Simulation summary

monoclinic MnPdO₄ [P2₁/c, #14]; SOGGA11; largest atomic spin magnetic moment: 2.425 μB